Computed values

Within PBEsol, a (101) film of TaRu3Ge2 (about 11 Å thick (on the ordered crystal's own axes), with Pt for the outermost Ru) is found to have an E_vac − EF of 5.02 eV.

Within HSE06, the (010) face of Y₆P₅As (space group C2/m, #12) (17.9 Å thick film) is found to have an E_vac − EF of 3.89 eV.

Within r2SCAN+D3(BJ), a two-dimensional crystal of Ni₅AsTe₂ (space group I4/mmm, #139) (3 ML) is found to have an E_vac − EF of 4.25 eV.

Within r2SCAN, the (0001) face of RhAl₃ (space group P6₃/mmc, #194) (15.5 Å thick film) is found to have an E_vac − EF of 3.99 eV.

Within PBEsol, Te-site As (As_Te) (site 2 of 6) in a sheet of Bi₅SbS₃Te₆ (1 out of 12) (remark: doubtful) is found to have an E_vac − EF of 5.13 eV.

The (110) face of MgSc₃Pd₂ (space group P4/mmm, #123) (7.1 Å thick film) was studied in r2SCAN, where its E_vac − EF equals 3.63 eV.

Within r2SCAN, the (112̄0) face of scandium polonide (ScPo) (space group P6₃/mmc, #194) (6.0 Å thick film) is found to have an E_vac − EF of 3.35 eV.

The (110) face of Ti₄WCo₃ (space group P4/mmm, #123) (8.5 Å thick film) was studied in BEEF-vdW, where its E_vac − EF equals 4.41 eV.

The (0001) surface of Ba3SrPt3 (space group R-3) (12.0 Å film) was studied in LDA, where its E_vac − EF equals 2.31 eV.

Within PBEsol, a (100) thin film of Y₂Mo₂Ge₂C (thickness ≈ 9 Å, indices referred to the ordered cell) is found to have an E_vac − EF of 3.58 eV.

The (010) face of W₂CoNi (space group C2/m, #12) (8.3 Å thick film) was studied in HSE06, where its E_vac − EF equals 3.86 eV.

The (110) face of Cr₃Ru (space group P4/mmm, #123) (6.0 Å thick film) was studied in r2SCAN+rVV10 (remark: doubtful: the run may have ended in a false, metastable or unconverged electronic or spin state), where its E_vac − EF equals 4.54 eV.

The (11-20) surface of SrPdP (space group P63/mmc) (8.2 Å film) was studied in TM, where its E_vac − EF equals 3.52 eV.

Within HISS, the (10-10) surface of Ba2Pt3Zn6 (space group P-62m) (20.3 Å film) is found to have an E_vac − EF of 2.81 eV.

Within r2SCAN, the (010) surface of W3Mo2Ni (space group Amm2) (8.1 Å film) is found to have an E_vac − EF of 4.14 eV.

The (001) face of Ti₃Nb₂C₄ (space group C2/m, #12) (13.1 Å thick film) was studied in LDA, where its E_vac − EF equals 3.19 eV.

Within HSE06, the (101) face of Nb₂MoGa₂ (space group P4/mbm, #127) (10.9 Å thick film) is found to have an E_vac − EF of 3.95 eV.

Bi substituting for Ta in a sheet of TaTe2 (1 in 12) was studied in r2SCAN, where its E_vac − EF equals 5.09 eV.

Within PBEsol+SOC, the (101) face of U₂N₂Te (space group I4/mmm, #139) (3.7 Å thick film) is found to have an E_vac − EF of 2.56 eV.

The (101̄0) face of YbCuBi (space group P6₃mc, #186) (4.0 Å thick film) was studied in PBEsol, where its E_vac − EF equals 3.68 eV.

Within vdW-DF-C09, the (0001) face of Ca₂IrZn₆ (space group P3̄m1, #164) (11.9 Å thick film) is found to have an E_vac − EF of 3.47 eV.

The (110) face of Ti₄AlSb (space group C2/m, #12) (10.2 Å thick film) was studied in r2SCAN, where its E_vac − EF equals 2.99 eV.

Within HSE06, a (110) film of Au8Ag (about 12 Å thick ({100} on the underlying cubic axes), with Pd for the outermost Au) is found to have an E_vac − EF of 4.99 eV.

Within r2SCAN, the (010) face of Au₃Cu₂In (space group Cmmm, #65) (19.4 Å thick film) is found to have an E_vac − EF of 4.62 eV.